Calculated properties

An O atom (bonded to 2 In and 1 Ga; 2.74 Å from the defect) at an O vacancy (charge 0; the missing O was bonded to 2 In and 1 Ga; nearest metals In at 1.7 Å, In at 1.8 Å, Ga at 2.2 Å, Ga at 2.9 Å and In at 3.4 Å) in reduced-density amorphous InGaZnO₄ (ρ = 5.24 g cm⁻³) was studied in r²SCAN (remark: such values missed their lab check; a learned potential made the glass), where its electric quadrupole coupling constant C_Q of the O-17 nucleus equals 3.72 MHz and its asymmetry parameter η of the electric field gradient tensor equals 0.13.